Calculated properties

BaYPt2 [No. 59] was studied in r2SCAN meta-GGA, where its volume equals 26.1 Å³/atom.